Simulation summary

AgGaO2 (silver gallium oxide) [Pna21, #33], (100) face, 10.9 Å thick film / DFT (LDA) / E_vac − E_VBM: 5.9 eV
MgBi2O4 [C2/m, #12], (010) face, 5.0 Å thick film / hybrid DFT (HSE06) / E_vac − E_VBM: 5.6 eV
SrMgGe [Pnma, #62], (001) face, 4.2 Å thick film / HISS / E_vac − E_VBM: 2.5 eV
YH2Cl [P6/mmm, #191], (11-20) face, 7.6 Å thick film / hybrid DFT (HSE06) / E_vac − E_VBM: 5.9 eV
Hf2Pt2S3Se5, neutral S-on-Pt antisite in a sheet, 36-atom cell / HISS (remark: doubtful) / E_vac − E_VBM: 6.4 eV
alpha-cristobalite silica, (101) face, 4.1 Å thick film / HISS / E_vac − E_VBM: 10.3 eV [experimental value: SiO2 (amorphous): ionisation energy 9.4 eV]
PdF4, sheet / hybrid DFT (HSE06) / E_vac − E_VBM: 10.7 eV
KNaPH [P3m1, #156], (11-20) face, 14.9 Å thick film / DFT (LDA) / E_vac − E_VBM: 3.1 eV
Ba2HgSbBi [Cmc21, #36], (100) face, 4.9 Å thick film / DFT (r2SCAN) / E_vac − E_VBM: 2.7 eV
ZnTe [Pmmn], (010) surface, 13.2 Å film / HSEsol / E_vac − E_VBM: 5.6 eV [experimental value: ZnTe (F-43m): ionisation energy 5.79 eV]
GaSe (gallium selenide), neutral antisite gallium on the selenium sublattice in a sheet, simulation box of 36 atoms / hybrid DFT (HSE06) (remark: doubtful) / E_vac − E_VBM: 5.0 eV
NaCdPS4 [I-4, #82], (100) face, 12.8 Å thick film / TASK / E_vac − E_VBM: 6.4 eV
CuAlSSe [Cc, #9], (010) face, 15.3 Å thick film / MS2 / E_vac − E_VBM: 5.4 eV
NaO (sodium peroxide) [Cmce, #64], (110) face, 4.3 Å thick film / r2SCAN+D3(BJ)-ATM / E_vac − E_VBM: 3.3 eV
Ge4Si [I41/amd], (001) surface, 14.0 Å film, hydrogen-capped / r2SCAN+rVV10+SOC / E_vac − E_VBM: 4.7 eV
Ag2PdSnF8 [P-1, #2], (110) face, 7.5 Å thick film / hybrid DFT (HSE06) / E_vac − E_VBM: 8.0 eV
Hf2TiS6, neutral antisite sulfur on the hafnium sublattice in a sheet, simulation box of 36 atoms / hybrid DFT (HSE06) (remark: doubtful) / E_vac − E_VBM: 6.9 eV
CuGa2AsSe2 [Cmc21], (100) surface, 11.9 Å film / DFT (PBEsol) / E_vac − E_VBM: 4.6 eV
ZnPS3 [R-3, #148], sheet, 4L / rev-vdW-DF2 / E_vac − E_VBM: 6.2 eV
Mg2CoBr6 [P-31m, #162], sheet, thickness 1 layer / rev-vdW-DF2 / E_vac − E_VBM: 6.3 eV
Cs2SnCl2At2 [I4/mmm, #139], (100) face, 13.9 Å thick film / hybrid DFT (HSE06) / E_vac − E_VBM: 5.1 eV
ordered Mg0.25Zn0.75S [Cm, #8], (010) face, 7.7 Å thick film / DFT (PBEsol) / E_vac − E_VBM: 6.3 eV
SnPt2O6 [C2/m], sheet, 2 layers / rVV10 / E_vac − E_VBM: 7.3 eV
YAuO [P4/nmm, #129], (100) face, 9.5 Å thick film / SG4 / E_vac − E_VBM: 3.6 eV
CdCo2F6 [P-31m], (11-20) surface, 10.3 Å film / DFT (r2SCAN) / E_vac − E_VBM: 6.1 eV
CuGeO3 (copper germanate) [P21/c, #14], (010) face, 6.8 Å thick film / DFT (PBEsol) / E_vac − E_VBM: 6.6 eV
As2Te3 (arsenic telluride), sheet / DFT (r2SCAN) / E_vac − E_VBM: 5.0 eV
GaAl2AsSb2 [I-4m2, #119], (100) face, 8.5 Å thick film / TASK / E_vac − E_VBM: 5.0 eV
MgCd2S3 [Immm, #71], (010) face, 10.7 Å thick film / r2SCAN+rVV10 / E_vac − E_VBM: 5.4 eV
TiMo4S8Se2, sheet / hybrid DFT (HSE06) (remark: doubtful) / E_vac − E_VBM: 6.0 eV
SnFBr [P21/m], sheet, 2 layers / DFT (LDA) (remark: doubtful: the cells may differ in a second way, such as a distortion that only some of them made, so their differences needn't come from the stated change) / E_vac − E_VBM: 5.7 eV
YInSe3 [P21/m, #11], (010) face, 4.1 Å thick film / hybrid DFT (HSE06) / E_vac − E_VBM: 6.3 eV